| Formula | System | Method | Remark | Quadrupole coupling constant e²qQ/h of ⁷⁵As [MHz] | Integrated spin magnetization in the atom's Voronoi volume [electrons] |
|---|---|---|---|---|---|
| zinc-blende gallium arsenide | defect pair of a Ga vacancy defect and Si incorporated on the As sublattice, charge -1, spin 1/2, about Cs symmetry, nucleus: As with 3 Ga at 2.46 Å, with the most spin | PBEsol on HSE06 geometries | this charge is never the stable one; not a gapped ground state in this method | 23.7 | 0.294 |